Simulation summary

clean (100) surface of TiN, reaction Ru(dmbd)(CO)3 → Ru(CO)3* + dmbd* (Ru(dmbd)(CO)3 = tricarbonyl(2,3-dimethylbutadiene)ruthenium) at a full inhibitor layer of butanal (bound by butanal → C4H7O* + ½ H2; 5.6 per nm²), 1.78 nm² surface unit cell, gas-phase pressure of 10 Pa by transition-state theory on rev-vdW-DF2//r²SCAN+rVV10 (remark: not checked against measurements; from a constrained structure, not a true saddle; the inhibitors move aside, over an unknown barrier; with estimated vibrations) => base-10 logarithm of the unimolecular rate constant from the adsorbed state in s⁻¹ at 250 °C -43.6
CHCC(a) → CH(a) + C2(a), CoSi(100), Co/Si termination by r²SCAN+rVV10//rev-vdW-DF2 (remark: not checked against measurements; the slab's lower magnetic state isn't used) => ΔE<sub>r</sub> (each adsorbed species calculated separately) 0.30 eV
clean tungsten (110) surface, bis(cyclopentadienyl)dihydridomolybdenum adsorbed, 1.13 nm² surface unit cell by r²SCAN+rVV10 (remark: the adsorbed molecule has a nearly broken bond) => shortest distance from the molecule's Mo to the surface's W 2.56 Å, shortest distance from the molecule's C to the surface's W 2.13 Å, shortest distance from the molecule's H to the surface's W 1.91 Å, maximum Mo-C bond elongation upon adsorption 105 %, sum of the Bader net atomic charges over the adsorbed molecule -1.54 e
magnesium oxide (MgO) (Fm-3m), O recoil, one simulation of a primary knock-on atom with 6 bonds to magnesium, 0 K cell of 184 atoms, launched with 106 eV roughly 3° off [100] and 3° from head-on toward a bonded neighbor, launch line passing 0.1 Å from the magnesium atom 2.1 Å ahead by r²SCAN molecular dynamics => recoil atom kinetic energy after 27.57 fs 9.28 eV, recoil atom kinetic energy after 42.14 fs 2.86 eV, recoil atom kinetic energy after 62.02 fs 2.08 eV, recoil atom kinetic energy after 93.27 fs 0.20 eV, recoil atom kinetic energy after 138.42 fs 0.15 eV, recoil atom kinetic energy after 209.94 fs 0.99 eV